Calculated properties

the gas-phase ion-pair formation e⁻ + AlFBr → AlF⁺ + Br⁻ + e⁻ by B2GP-PLYP-D3(BJ)//ωB97X-D3(BJ) (remark: not checked against measurements) → thermochemical threshold E_th(0 K) 8.57 eV
the gas-phase dissociative electron attachment e⁻ + Al(vinyl)Cl → Al(vinyl)⁻ + Cl by CCSD(T)//ωB97X-D3(BJ) (remark: not checked against measurements) → thermochemical threshold E_th(0 K) 3.38 eV
gas-phase dissociative ionization e⁻ + phenol → C6H5O⁺ (SMILES Oc1[c]cccc1) + H + 2 e⁻ by r2SCAN-D4//ωB97X-D3(BJ) → thermochemical threshold E_th(0 K) 12.92 eV
the gas-phase dissociative electron attachment e⁻ + GeMe2Br2 → GeMeBr2 + CH3⁻ by CCSD(T)//ωB97X-D3(BJ) (remark: not checked against measurements) → thermochemical threshold E_th(0 K) 3.30 eV
gas-phase ion-pair process e⁻ + La(OH)2 → La(OH)⁺ + OH⁻ + e⁻ by CCSD(T)//ωB97X-D3(BJ) (remark: not checked against measurements) → thermochemical threshold E_th(0 K) 8.84 eV
dissociative ionization of gaseous ZrCl2(OH)2 by electron impact to give ZrCl2(OH) + OH⁺ + 2 e⁻ by CCSD(T)//ωB97X-D3(BJ) (remark: not checked against measurements) → thermochemical threshold E_th(0 K) 18.36 eV
dissociative ionization of gaseous Pt(CO)2(OH2) by electron impact to give Pt(CO)(OH2) + CO⁺ + 2 e⁻ by ωB97M-V//ωB97X-D3(BJ) (remark: not checked against measurements) → thermochemical threshold E_th(0 K) 15.07 eV
gas-phase dissociative electron attachment e⁻ + GeMe3(iPr) → GeMe3 + iPr⁻ by PBE0-D3(BJ)//ωB97X-D3(BJ) (remark: not checked against measurements) → thermochemical threshold E_th(0 K) 3.40 eV
gas-phase ion-pair dissociation e⁻ + TeO2F2 → TeOF2⁺ + O⁻ + e⁻ by B2GP-PLYP-D3(BJ)//ωB97X-D3(BJ) (remark: not checked against measurements) → thermochemical threshold E_th(0 K) 11.55 eV
ionizing collision of an electron with a free GaFI molecule producing GaF + I⁺ + 2e by B2GP-PLYP-D3(BJ)//ωB97X-D3(BJ) (remark: not checked against measurements) → thermochemical threshold E_th(0 K) 11.07 eV
gas-phase dissociative electron attachment e⁻ + BMeCl → BMe + Cl⁻ by B2GP-PLYP-D3(BJ)//ωB97X-D3(BJ) (remark: not checked against measurements) → thermochemical threshold E_th(0 K) 0.61 eV
gas-phase dissociative electron attachment e⁻ + CF3CH=CF2 → CF2=CH + CF3⁻, parent molecule: 1,1,3,3,3-pentafluoropropene by B2GP-PLYP-D3(BJ)//ωB97X-D3(BJ) (remark: not checked against measurements) → thermochemical threshold E_th(0 K) 3.04 eV